Computed values

## a-InGaZnO$_4$ model prepared by cooling at 270 K/ps, Ga atom (bonded to 4 O; 2.73 Å from the defect) at interstitial H (charge -1; as H on metal; nearest metals Zn at 1.7 Å, In at 2.0 Å, Zn at 2.1 Å, Ga at 2.7 Å and Ga at 3.4 Å)
HSE06 on r²SCAN geometries results
remark: such values missed their lab check; a learned potential made the glass; usually not the lowest form at this charge
quadrupole coupling C_Q of ⁷¹Ga: -21.4 MHz

## a-In-Ga-O (cation ratio In:Ga = 1:5), Ga atom (neighbours O at 1.93, 1.97, 1.98 and 2.00 Å; H at 1.62 Å; nearest metal Ga at 2.99 Å; 1.62 Å from the defect) at an O vacancy holding one H (charge -1; as H on metal; the missing O was bonded to 3 Ga; nearest metals Ga at 1.6 Å, In at 1.8 Å, Ga at 2.1 Å, Ga at 3.1 Å and Ga at 3.4 Å)
HSE06 on r²SCAN geometries results
remark: such values missed their lab check; a learned potential made the glass; metals trap two of the electrons, and in HSE06 such forms are almost never as stable as charge +1
quadrupole coupling C_Q of ⁷¹Ga: -9.0 MHz
field-gradient asymmetry η: 0.42